Simulation summary

| compound | symmetry | case | theory | remark | result |
|---|---|---|---|---|---|
| Cs2SnCl2I2 | I4/mmm | (100) surface, 11.1 Å film | r²SCAN | - | E_surf 0.13 J/m² |
| hexagonal Cd3SSe2 | P63mc | neutral Cd self-interstitial (Cd_i), 48-atom cell | HSE | - | calculated gap between the highest occupied and lowest unoccupied levels 0.000 eV; net spin magnetic moment per cell 0.000 μB; highest spin magnetic moment among all atomic sites 0.000 μB |
| (100) orthorhombic Rb2AgVSe4 surface | Fddd | 5.9 Å film | r²SCAN | - | mean NN distance 2.636 angstrom; slab thickness between the outermost nuclei 8.113 angstrom; shortest nearest-neighbor distance 2.238 angstrom |
| (100) tetragonal ThAu2Si2 surface | I4/mmm | 8.6 Å film | GGA-PBEsol | - | N(E) within ~0.2 eV of EF 0.503 states/eV per atom |
| cubic YMnCo4 | F-43m | Re-for-Mn substitution (ReMn), 1 in 4 | r²SCAN | - | substitution energy 1.61 eV |
| tetragonal Ti4VPd3 | P4/mmm | neutral Pd vacancy (Vac_Pd) (site 2 of 2), 32-atom cell | r²SCAN | - | N(E) within ~0.4 eV of EF 1.109 states/eV per atom |
| hexagonal MgGa | P-6m2 | - | HSE | - | calculated VBM–CBM gap 0.00 eV |
| tetragonal Hf4CoAg | P4/mmm | - | r²SCAN | - | magnetization M 0.18 μ_B/atom |
| CsCl-type RuSi | - | Pb-for-Ru substitution (PbRu), 25% Pb | r²SCAN | - | N(E) within ~0.4 eV of EF 0.379 states/eV per atom |
| monoclinic PdRhRu12 | P2/m | - | HSE | - | formation energy 0.15 eV/atom |
| hexagonal Bi2Si3O9 | P63/m | Be-for-Bi substitution (BeBi), 1 in 4 | GGA-PBEsol | - | substitution energy 0.26 eV |
| rhombohedral La2SeF2Cl2 | R-3m | - | PET-MAD-S 1.6+D3(BJ) (machine-learned potential) | - | softest optical mode frequency at q = 0 (negative if unstable) 53.20 1/cm |
| orthorhombic Fe3Ni5 | Cmmm | Ru-for-Fe substitution (RuFe) (next to 4 Fe and 8 Ni), 1 in 12 | PET-OMat-S (machine-learned potential) | - | substitution energy 0.51 eV |
| Ta5W4Cu | P4/mmm | (110) surface, 4.5 Å film | DFT-LDA | - | N(E) within ~0.2 eV of EF 1.103 states/eV per atom |
| Sc2HfS4 | Cmmm | - | r²SCAN | - | lattice constant a 7.392 angstrom; b lattice parameter 10.27 angstrom; c lattice constant 3.636 angstrom |
| MgHg2Zn5S8 | P3m1 | Sb substituting for Zn (site 4 of 5), 1 in 15 | DFT-LDA | doubtful: the moment doesn't fit the electron count, so bands are partly filled on this k-mesh | net spin magnetic moment per cell 0.878 μB; highest spin magnetic moment among all atomic sites 0.210 μB |
| triclinic V3SnO8 | P1 | Cr-for-vanadium substitution (Cr_V) (site 3 of 3), 1 in 9 | HISS | - | calculated widest DOS gap near the Fermi level EF 3.301 eV; calculated gap between the highest occupied and lowest unoccupied levels 3.301 eV; net spin magnetic moment per cell 10 μB; highest spin magnetic moment among all atomic sites 2.575 μB |
| monoclinic Hf2Ta4C5 | C2/m | Si-for-C substitution (SiC) (next to 6 Hf), 1 in 15 | HSE | - | substitution energy 1.55 eV |
| (10-10) hexagonal TiCu3Al2 surface | P63/mmc | 10.6 Å film | SG4 | doubtful: it includes the strain energy of another functional's geometry | E_surf 2.10 J/m² |
| Bi2OSF2 | Pmc21 | - | GGA-PBEsol | - | formation energy -1.53 eV/atom |
| orthorhombic HgZn2S3 | Imm2 | - | N12-SX | - | calculated VBM–CBM gap 2.11 eV |
| (10-10) hexagonal NaSrBi surface | P-62m | 14.4 Å film | sX-LDA | doubtful: it includes the strain energy of another functional's geometry | E_surf 0.64 J/m² |
| Li5CuO4 | P-1 | (100) surface, 6.6 Å film | HSE | - | mean NN distance 1.856 angstrom; slab thickness between the outermost nuclei 5.141 angstrom; shortest nearest-neighbor distance 1.796 angstrom |
| (110) orthorhombic In3P2Sb surface | Cmc21 | 8.4 Å film | GGA-PBEsol | - | ionization potential (IP) 5.15 eV |
| cubic Co2AlGe | Fm-3m | neutral Al on the Ge site (AlGe), 32-atom cell, from the pure elements | r²SCAN | - | energy of formation -1.18 eV |
| AlP3 | - | (10-11) film, about 10 Å thick, with In for the outermost Al | DFT-LDA | - | E_vac − E_CBM 4.24 eV |
| (001) monoclinic Ti2VPd8 surface | C2/m | 11.9 Å film | GGA-PBEsol | - | workfunction 4.12 eV |
| BaAuSbSe3 | P21/m | - | r2SCAN+SOC | doubtful: it includes the strain energy of another functional's geometry | formation energy -0.89 eV/atom |
| Sc5CO5 | C2/m | neutral Sc interstitial, 33-atom cell, from the pure elements | HSE | doubtful: it includes the strain energy of another functional's geometry | energy of formation -0.09 eV |
| orthorhombic BaSrGe2 | Pmc21 | - | r²SCAN | - | formation energy -0.69 eV/atom |
| orthorhombic Sr2PtPd3Si4 | C222 | Ni-for-Pd substitution (NiPd) (4-fold site), 1 in 9 | GGA-PBEsol | - | substitution energy 0.51 eV |
| (10-10) trigonal Zr2Ni4ZnAl surface | P-3m1 | 3.5 Å film | MS-B86bl | - | N(E) within ~0.2 eV of EF 0.862 states/eV per atom |